Calculated properties

According to rev-vdW-DF2, C/RuSi(110) with mixed Ru/Si termination (CsCl-type) (surface cell area 0.97 nm²) (remark: not checked against measurements; the surface itself rearranges; lies above a mixture of thinner and denser layers in rev-vdW-DF2) has a mean formation energy per adsorbate (6.2 per nm², against CH4(g) and H2(g)) of 2.62 eV, a mean formation energy per adsorbate (8.2 per nm², against CH4(g) and H2(g)) of 2.65 eV, a mean formation energy per adsorbate (10.3 per nm², against CH4(g) and H2(g)) of 2.67 eV and a mean formation energy per adsorbate (12.3 per nm², against CH4(g) and H2(g)) of 2.66 eV.
At the rev-vdW-DF2 level, atomic O adlayer on Si-terminated C54-TiSi₂(111) (surface cell area 1.36 nm²) (remark: not checked against measurements; the surface itself rearranges; lies above a mixture of thinner and denser layers in rev-vdW-DF2; may be far too high, as forms that rebuild the surface were set aside) shows a mean formation energy per adsorbate (15.4 per nm², against O2(g)) of -3.85 eV.
At the RPBE//rev-vdW-DF2 level, HfN(100) slab with Hf/N termination and a NH₂ adsorbate layer (surface cell area 1.03 nm²) (remark: not checked against measurements; the program warned about an electronic state) shows a mean formation energy per adsorbate (1.0 per nm², against NH3(g) and H2(g)) of -0.69 eV, a mean formation energy per adsorbate (7.8 per nm², against NH3(g) and H2(g)) of -0.84 eV, a mean formation energy per adsorbate (9.7 per nm², against NH3(g) and H2(g)) of -0.74 eV and a mean formation energy per adsorbate (11.7 per nm², against NH3(g) and H2(g)) of -0.57 eV.
According to optB88-vdW//rev-vdW-DF2, CHC-covered Cu(111) (surface cell area 0.9 nm²) has a mean formation energy per adsorbate (1.1 per nm², against CH4(g) and H2(g)) of 3.90 eV, a mean formation energy per adsorbate (4.4 per nm², against CH4(g) and H2(g)) of 3.95 eV, a mean formation energy per adsorbate (5.5 per nm², against CH4(g) and H2(g)) of 3.94 eV, a mean formation energy per adsorbate (6.7 per nm², against CH4(g) and H2(g)) of 3.98 eV, a mean formation energy per adsorbate (7.8 per nm², against CH4(g) and H2(g)) of 4.00 eV and a mean formation energy per adsorbate (8.9 per nm², against CH4(g) and H2(g)) of 4.13 eV.